an O vacancy near the interface of amorphous HfO2 on amorphous Al2O3 (1.9 Å into the amorphous Al2O3 from interface 1, at a site bonded to 3 Al) was studied in hybrid DFT (HSE06) (remark: one site in one model), where its integrated spin density in charge state 0 equals 0.00 Bohr magnetons and its minimum aluminum–aluminum separation across the vacancy in the 0 charge state equals 2.60 angstrom.
Within r2SCAN+rVV10//rev-vdW-DF2, H abstraction from CH3CH(CH3)OH* to give CH3CH(CH2)OH* and H* on Ru(0001) bearing 1.3 PhEt per nm² (1.59 nm² cell, PhEt: ethylbenzene) (remark: the same calculation in rev-vdW-DF2 missed its lab check on clean surfaces' barriers) is found to have a transition-state energy relative to the adsorbed reactant of 0.69 eV.
Within HSE06 ΔSCF on r2SCAN geometries, a defect pair of the O vacancy and substitutional Y on the Hf site in zircon-type HfSiO4 (charge +1, atom: Y with 7 O at 2.15 to 2.37 Å, part of the defect) (remark: such values missed their lab check, which had only other elements) is found to have an Y 3d core-level shift with respect to Y_Hf in the -1 charge state of 1.06 eV.
The reaction Sn-O + H2O → Sn-OH + H-O of one molecule with one Sn-O bond in ZnSnO3 (amorphous) (at one 2.29 Å bond picked for a low product, with the attacked Sn bonded to 6 O, and the leaving O to 2 Zn and 2 Sn at angles of 97°, 102° and 133° to the bond) was studied in r2SCAN+rVV10 (remark: a learned potential made the glass), where its change in zero-point energy on forming the prereaction complex from the gas-phase molecule and the empty glass equals 0.14 eV.
Within PBE0-D3(BJ)//ωB97X-D3(BJ), the gas-phase reaction between Ga(C2H5)3 and atomic O yielding Ga(CH3CH)(C2H5)2 and OH by abstraction (remark: the same calculation in ωB97M-V missed its lab check on activation energies; the saddle lies below the separated products) is found to have an enthalpy of activation at 298 K (triplet pathway, from separated reactants) of -110.2 kJ/mol.
Within r2SCAN+rVV10, a gain peak (mostly the bend of OH bonded to Hf and Si) in the infrared difference spectrum (after less before, reacting groups only, field normal to the surface, 20 cm-1 line width) of the step O-H* + HfCl4 → O-HfCl3* + HCl on α-cristobalite SiO2(101) slab bearing 4.9 single silanols (≡Si-OH) per square nanometer of surface (1.6 nm² cell) (remark: such values missed their lab check in r2SCAN+rVV10; the product may have lower forms) is found to have a harmonic vibrational wavenumber ν̃ of 1136 cm⁻¹.
Within ωB97X-D3(BJ), the product complex of the gas-phase silylation ScCp2Cl + SiH4 → Sc(SiH3)CpCl + CpH (singlet) is found to have a d(Sc–C) for the bond broken by the reaction of 2.65 angstrom, a Mayer bond order of the Sc–C bond broken in the reaction of 0.86, a d(H–Si) for the bond broken by the reaction of 3.22 angstrom, a Mayer bond order of the H–Si bond broken in the reaction of 0.00, a Sc–Si separation for the bond created by the reaction of 2.68 angstrom and a MBO(Sc–Si) for the bond formed during the reaction of 0.85.
Within PBE0-D3(BJ) on r2SCAN+rVV10 geometries, the reaction Si-H + H2S → Si-SH + H2 of one molecule with one Si-H bond in H12Si108 model of a-Si:H with 10% H (at one 1.49 Å bond picked as typical, with the attacked Si bonded to 2 H and 2 Si, and the leaving H to 1 Si) (remark: not checked against measurements; a learned potential made the glass; some cells of the glass have a lower form) is found to have an energy of the pre-reaction complex relative to the gas-phase molecule and the bare glass of -0.01 eV.
The band of the Si-H stretch of SiH bonded to three Si (2 modes per cell) beside the reacting site before the step PH3(g) → PH2* + H* (at two bonded surface atoms (bare Si and bare Si)) on Si(110) surface with all other sites capped by H (1.3 nm² cell) was studied in DFT (PBEsol) (remark: not checked against measurements; rough, from few k-points), where its IR band intensity per simulation cell (sum over both field directions parallel to the surface) equals 160 km/mol.
Within transition-state theory with Eckart tunneling on ωB97M-V//ωB97X-D3(BJ), the gas-phase ligand exchange TiHF3 + SiH4 → TiH2F2 + SiH3F (remark: not checked against measurements) is found to have a log10 of the high-pressure-limit rate constant (cm³ molecule⁻¹ s⁻¹) at 100 °C of -25.7, a log10 of the high-pressure-limit rate constant (cm³ molecule⁻¹ s⁻¹) at 200 °C of -23.0, a log10 of the high-pressure-limit rate constant (cm³ molecule⁻¹ s⁻¹) at 300 °C of -21.2 and a log10 of the high-pressure-limit rate constant (cm³ molecule⁻¹ s⁻¹) at 400 °C of -19.9.
a single Mo adatom at a square-microfacet (A-type) step on the Mg(0001) surface was studied in transition-state theory on RPBE with r2SCAN+rVV10's prefactor (remark: the same calculation in r2SCAN+rVV10 missed its lab check on barriers; the adatom is metastable, as it's lower once it enters or rearranges the surface), where its per-path rate constant for interlayer hopping down the step at 25 °C equals 380000 s⁻¹, its per-path rate constant for interlayer hopping down the step at 100 °C equals 8.4e+06 s⁻¹, its per-path rate constant for interlayer hopping down the step at 250 °C equals 2.9e+08 s⁻¹ and its per-path rate constant for interlayer hopping down the step at 400 °C equals 2e+09 s⁻¹.
Within r2SCAN+rVV10, Pca2_1 Hf0.5Zr0.5O2:(La,Gd) with 6.25% La and 6.25% Gd on the cation sublattice and 3.12% charge-compensating V_O on the O sublattice (stress-free, one quasi-random Hf14Zr14La2Gd2O62 cell) (remark: not checked against measurements) is found to have a direction-averaged optical permittivity of 4.77.
A Si atom (bonded to 3 H and N, and to 2 Cu of the surface) of intact adsorbed SiH3(NMe2) on uncovered (111) face of copper (coverage 1.14 per nm²) was studied in PBEsol ΔSCF on r2SCAN+rVV10 geometries (remark: not checked against measurements), where its core-level Si 2p3/2 binding-energy shift (relative to Si bonded to 3 H and N in gaseous SiH3(NMe2), after adding the adsorbate-free surface's work function) equals -1.18 eV.
A C atom (bonded to 3 H and C) of intact adsorbed acetic acid on fluorinated anatase TiO2(101), with 5.2 terminal F and 5.2 bridging F per nm² (coverage 0.86 per nm²) was studied in r2SCAN ΔSCF on r2SCAN+rVV10 geometries (remark: not checked against measurements), where its C 1s binding energy shift relative to C bonded to 3 H and C in gas-phase AcOH equals 0.15 eV, its ΔBE_initial-state(C 1s) vs. C bonded to 3 H and C in AcOH(g) equals 1.42 eV and its C 1s final-state shift vs. C with 3 H and one C as nearest neighbors in AcOH vapor equals -1.27 eV.
Within HSE06 on r2SCAN+rVV10 geometries, polar orthorhombic (Pca21) ZrO2 with Sr on 6.25% of the cation sites and compensating vacancies on 3.12% of the O sites (clamped to the polar phase's (111) plane at -2% biaxial strain, in its own lowest orientation, one quasi-random Zr30Sr2O62 cell) (remark: not checked against measurements) is found to have a relative energy (polar Pca2_1 film = 0) of 0.0 meV per formula unit.
Ti on Si's site with added H near the interface of nitrided SiO2 on the polar faces of 4H-SiC (3.1 Å into the 4H-SiC from interface 1, the Si face, (0001), of 4H-SiC against nitrided SiO2) was studied in hybrid DFT (HSE06) (remark: one site in one model; its depth differs with its charge), where its integrated spin density in charge state +1 equals 0.00 Bohr magnetons.
Within rev-vdW-DF2//r2SCAN+rVV10, the reaction O-H* + TaF5 → O-TaF4* + HF (first ligand exchange) on hydroxylated α-Al2O3(0001), with 15.3 bridging OH per nm² (1.37 nm² cell) (remark: r2SCAN+rVV10 missed its lab check on barriers) is found to have a forward barrier from the adsorbed state of 0.72 eV, a ΔETS (vs. separated reactants) of -1.05 eV, a back-reaction barrier from the surface-bound products of 1.01 eV and an overall ΔE‡ including the desorption step (greatest rise from any state to any that follows it) of 0.72 eV.
Within r2SCAN+rVV10, a Pca2_1 Hf0.5Zr0.5O2(111) ferroelectric capacitor with Rh(111) electrodes under short-circuit boundary conditions (6 cation planes thick, ordered alloy, fcc Rh strained to fit the film, abrupt single-domain model, polarization counted from cubic fluorite, with 1/2 H added for each outermost cation at its top interface) (remark: not checked against measurements) is found to have a Δ[(φn,top + φn,bottom)/2] between polarization states (up − down) of -0.06 eV, an up-polarity energy with respect to down polarity of -0.19 J m-2 and a voltage on the top electrode that equalizes the depths of the two ferroelectric wells, to first order of 0.28 V.
Within LC-ωPBE-D3(BJ)/SMD//B3LYP-D4, the aqueous cleavage of the Zr-N bond of ZrF3-NHZr(OH)3 (a cluster model of the oxidised surface of a nitride of Zr) by OH⁻ (3 further explicit waters, etchant at 1 mol/L, hydrolysis) (remark: this method missed its lab check; the change with temperature is unreliable; the metal has fewer neighbors than in many solids, so may react far more easily than its film; the metal may hold too few waters; ωB97M-V's barriers on metals are below measured ones; forms with a further bridge, which can be much lower, were left out) is found to have a log10 of the pseudo-first-order Eyring rate constant per bond in s⁻¹ at 80 °C and 1 mol/L etchant of 0.1.
Within one-shot HSE06 on r2SCAN+rVV10 orbitals and geometries, a free-standing (112) film of 8 cation layers cut from tetragonal (P42/nmc) Hf0.5Zr0.5O2 (indexed on a 3.6 × 3.6 × 5.2 Å cell, Hf and Zr in alternate planes, at -1.5% biaxial strain, bare) (remark: not checked against measurements; the k-mesh can miss a band edge) is found to have an electron affinity from the bulk CBM, averaged over both surfaces of 1.96 eV.
polar orthorhombic HfO2 (space group 29) with cation-site Be at 3.12% and compensating O vacancies on 1.56% of the O sublattice ((111) film at -2% biaxial strain, one quasi-random Hf31BeO63 cell, uniform polarization reversal through the tetragonal structure) was studied in r2SCAN+rVV10 (remark: this method missed its lab check; the tetragonal structure is distorted; real films switch at far lower fields), where its intrinsic coercive field from the maximum slope of the switching path, forward equals 15.1 MV/cm and its Ec (intrinsic, max. path slope, backward) equals 14.3 MV/cm.
A defect pair of substitutional Be on the Ga site and substitutional B on the Ga site in GaN (charge 0, spin 1/2, about Cs symmetry, nucleus: B with 4 N at 1.60 to 1.67 Å, part of the defect, 1.6 Å from the atom with the most spin) was studied in hybrid DFT (HSE06) (remark: in a test radical the isotropic part was over 25% off the all-electron value), where its ¹¹B Fermi contact term A_iso equals -22.1 MHz and its ¹¹B anisotropic hyperfine constant b (A∥ = a + 2b) equals 2.68 MHz.
the first intermediate in the aqueous cleavage of the Si-O bond of Si(NH2)3-OSiH3 (a cluster model of silicon oxynitride) by HF with HCl (3 further explicit waters, etchant at 1 mol/L, its parts already together, associative path; at this point: adduct) was studied in ωB97M-V/SMD//B3LYP-D4, where its Si-O Wiberg bond order (bond to the leaving group) equals 0.70, its IAO net charge q(Si) of the central atom equals 1.85 e, its IAO partial charge of the leaving oxygen atom equals -1.02 e and its Si-F Wiberg bond order (new bond) equals 0.58.
one In atom on free-standing single-layer 1H-MoS2 with 2 S vacancies at nearest separation across the two faces, at +6% (tensile) biaxial strain was studied in r2SCAN+rVV10 (remark: this method missed its lab check), where its Eb at the lowest-energy site, relative to the free atom (positive = bound) equals 3.64 eV, its most favorable site energy measured from bulk indium equals -0.99 eV and its most favourable site energy, adatom on the perfect sheet taken as zero equals -1.33 eV.
an O dangling bond on a single Si near the SiO2/Si(001) interface (model 3) (5.3 Å into the amorphous SiO2 from interface 1, total charge 0, reaction: O-H + H′2 → O-H′ + HH′) was studied in DFT (r2SCAN) (remark: one path at one site in one model; the same calculation in HSE06 missed its lab check), where its barrier for the forward reaction equals 2.75 eV.
outdiffusion of carbon at the Al3Ta(110) surface with Al termination (1.4 C atoms/nm², from its most stable site 2.15 to 5 Å deep to that up to 2.15 Å deep) was studied in rev-vdW-DF2 (remark: not checked against measurements; a whole plane shifted sideways, so it may depend on the slab's size; a lower route may have been missed), where its ZPE-uncorrected overall barrier equals 2.16 eV, its ZPE correction to the activation energy equals -0.04 eV and its frequency prefactor evaluated at 300 °C equals 1e+13 s⁻¹.
Within DFT (r2SCAN), H interstitial in amorphous In-Ge-O (In:Ge = 5:1) (Fermi level at the conduction band minimum, against ½H2) (remark: a learned potential made the glass; not checked against measurements) is found to have a formation energy spread (1σ) over sites at charge +1 of 0.26 eV and a formation energy standard deviation across sites (charge -1, -1 state restricted to the hydride) of 0.23 eV.
Within DFT (PBEsol), a single Al adatom at a square-microfacet (A-type) step on the Zr(0001) surface is found to have an E(step foot) − E(terrace) of -0.791 eV.
Substitutional Cr on the In site in InP (in its lowest form at each charge) was studied in hybrid DFT (HSE06), where its ΔE_form at ε_vol = -1.5% (hydrostatic), q = -1, EF at VBM equals -51 meV, its ΔE_form at ε_vol = +1.5% (hydrostatic), q = -1, EF at VBM equals 46 meV, its strain-induced change in formation energy of the defect in charge state -1 with the Fermi level at the valence band maximum, most favourable orientation, (001) biaxial strain of -2% equals -205 meV, its strain-induced change in formation energy of the defect in charge state -1 with the Fermi level at the valence band maximum, most favourable orientation, (001) biaxial strain of +2% equals -184 meV, its E_form(ε = -1%) − E_form(ε = 0), uniaxial σ ∥ [110], q = -1, EF = EV, lowest-energy orientation equals -86 meV and its E_form(ε = +1%) − E_form(ε = 0), uniaxial σ ∥ [110], q = -1, EF = EV, lowest-energy orientation equals -46 meV.
Within r2SCAN+rVV10, polar orthorhombic HfO2 (space group 29) with cation-site Nd at 6.25% and compensating O vacancies on 1.56% of the O sublattice ((001) film at 0% biaxial strain, one quasi-random Hf30Nd2O63 cell, lowest unconstrained path found for polarization reversal in 32 formula units) (remark: not checked against measurements) is found to have a transition-state energy for polarization switching, relative to the initial polar state of 38.7 meV per formula unit.
isolated Ag(ads) on biaxially strained Au(111) (ε = −1.5%, compressive) was studied in transition-state theory on r2SCAN+rVV10 (remark: not checked against measurements; only a scale, as the barrier is under 3 kT), where its adatom hop rate per path along the easy diffusion direction at 25 °C equals 9e+10 s⁻¹, its adatom hop rate per path along the easy diffusion direction at 100 °C equals 1.6e+11 s⁻¹, its adatom hop rate per path along the easy diffusion direction at 250 °C equals 3e+11 s⁻¹ and its adatom hop rate per path along the easy diffusion direction at 400 °C equals 4.3e+11 s⁻¹.
Within DD-r2SCAN, a defect pair of substitutional W on the In site and substitutional N on the O site in bixbyite In2O3 (space group Ia-3, no. 206) (in its lowest form at each charge) (remark: not checked against measurements) is found to have a ΔV_rel (q = +2, EF = EV) of -1.5 Å3, a relaxation volume (charge state +2, electron reservoir at the CBM) of 9.9 Å3, a biaxial strain coefficient of the defect formation energy ((001) plane, tensile positive), lowest value over all orientations, charge state +2, Fermi energy at the valence-band edge of 2 meV/%, an upper bound over defect orientations of the formation energy change per unit tensile biaxial strain in the (001) plane, charge +2, Fermi level at VBM of 26 meV/%, a strain derivative of the defect formation energy for uniaxial stress along [110] (tensile strain positive), charge state +2, EF at the VBM, minimum over defect orientations of -17 meV/% and a max ∂E_form/∂ε for [110] uniaxial stress, tension positive, maximum taken over orientations, charge state q = +2, εF = VBM of 18 meV/%.